defect chalcopyrite CdGa2Te4 [I-4] by r2SCAN+rVV10 => electron density of states mass 0.40 m_e, effective density of conduction states at 300 K 6.4e+18 per cm³, distance to the next conduction band 0.09 eV, hole mass 0.58 m_e, hole density of states mass 1.2 m_e, effective density of valence states at 300 K 3.3e+19 per cm³
orthorhombic CaMn2O2(PO4)2 [Fddd] by r2SCAN+U => electron density of states mass 1.7 m_e, effective density of conduction states at 300 K 5.7e+19 per cm³, distance to the next conduction band of its spin 0.66 eV, hole mass 1.4 m_e, hole density of states mass 1.5 m_e, effective density of valence states at 300 K 4.7e+19 per cm³
orthorhombic Ba2GaTiTe5 [Cmc21] by r2SCAN+rVV10 => electron density of states mass 0.50 m_e, effective density of conduction states at 300 K 9e+18 per cm³, distance to the next conduction band of its spin 0.02 eV, hole mass 3.6 m_e, hole density of states mass 7.7 m_e, effective density of valence states at 300 K 5.3e+20 per cm³
orthorhombic C6H14Cl4N4 [Pnnm] by r2SCAN+rVV10 => electron density of states mass 16 m_e, effective density of conduction states at 300 K 1.6e+21 per cm³, distance to the next conduction band 0.00 eV, hole mass 9.0 m_e, hole density of states mass 17 m_e, effective density of valence states at 300 K 1.8e+21 per cm³